DFT results

Task: estimate the r2SCAN result for a disordered solid solution of Cu2Cd0.75Mn0.25SnS4 [#121].
Answer: mean sizes of spin moments in atomic spheres (Mn) 4.18 μB

Task: estimate the r2SCAN result for a disordered solid solution of Mo0.062Sc0.938N [#225].
Answer: mean sizes of spin moments in atomic spheres (Mo) 0.69 μB

Task: estimate the r2SCAN result for a disordered solid solution of V0.062Mg0.938S [#225].
Answer: mean sizes of spin moments in atomic spheres (V) 2.44 μB

Q: What does r2SCAN+U give for a disordered solid solution of V0.25Mo0.75O2 [#136]?
A: The mean sizes of spin moments in atomic spheres (Mo) is 1.17 μB, the mean sizes of spin moments in atomic spheres (V) is 1.09 μB and the mean sizes of spin moments in atomic spheres (O) is 0.06 μB.